EV93 run on CaPdO₃ (#182) (remark: doubtful) finished: reciprocal of the direction-averaged inverse hole effective mass = 3.078 m0
r2SCAN+SOC run on Zr3Au2In (P4/mmm), (101) surface, 12.0 Å film (remark: doubtful: it includes the strain energy of another functional's geometry) finished: surface energy = 1.69 J/m²